First-principles data

When orthorhombic TiZrMgO5 in No. 36 is calculated with hybrid DFT (HSE06), the calculated band gap is 5.07 eV.
When orthorhombic niobia in No. 43 is calculated with optB88-vdW, the calculated band gap is 3.97 eV. In experiments on Nb2O5 (U3O8 type), the band gap is 3.3 eV.
When monoclinic Al3Cu2CoCa3Sr3 in No. 8 is calculated with rVV10, the calculated band gap is 0.00 eV.
When monoclinic Ga2PtRh3 in No. 10 (biaxially strained by +3% in the (001) plane, cell otherwise fixed) is calculated with HISS, the calculated band gap is 0.00 eV.
We ran DSH on AgZn3InS5 in P1 and found that its calculated band gap is 2.99 eV.
We ran DD-r²SCANH on orthorhombic HfCu2BaS4 in No. 23 and found that its calculated band gap is 2.74 eV.
We ran DD-RSH-CAM on CsSrCO3F in P-6m2 (+0.75% biaxial strain in the (11-20) plane) and found that its calculated band gap is 9.05 eV.
When monoclinic Pd3Hg2 in No. 12 is calculated with hybrid DFT (HSE06), the calculated band gap is 0.00 eV.